According to r2SCAN, LaCu2 [I41/amd] has a density of electronic states at ε_F of 0.61 per eV per atom.